DFT results

[RPBE on rescaled r2SCAN geometries] Ru [P6_3/mmc], Cu_Ru-B_i pair, 96-site supercell (remark: not checked against measurements; only an order of magnitude, with no vibrational entropy): log₁₀ Keq for the pairing reaction X + Y ⇌ XY at 100 °C (dilute limit, concentrations normalized per host atom) = 3.2, log₁₀ Keq for the pairing reaction X + Y ⇌ XY at 400 °C (dilute limit, concentrations normalized per host atom) = 2.3
[RPBE on rescaled r2SCAN geometries] Mo [Im-3m], Si-Cl pair (Si on Mo's site and Cl on Mo's site), 108-site supercell (remark: not checked against measurements; may not be converged with the k-mesh; only an order of magnitude, with no vibrational entropy): log₁₀ Keq for the pairing reaction X + Y ⇌ XY at 100 °C (dilute limit, concentrations normalized per host atom) = 1.3, log₁₀ Keq for the pairing reaction X + Y ⇌ XY at 400 °C (dilute limit, concentrations normalized per host atom) = 1.1
[RPBE on rescaled r2SCAN geometries] CuAl2 [I4/mcm], pair of carbon and fluorine interstitials, θ phase structure, 96-site supercell (remark: not checked against measurements; the interaction reaches far, so further shells and periodic images may matter; only an order of magnitude, with no vibrational entropy): log₁₀ Keq for the pairing reaction X + Y ⇌ XY at 100 °C (dilute limit, concentrations normalized per host atom) = 3.7, log₁₀ Keq for the pairing reaction X + Y ⇌ XY at 400 °C (dilute limit, concentrations normalized per host atom) = 2.5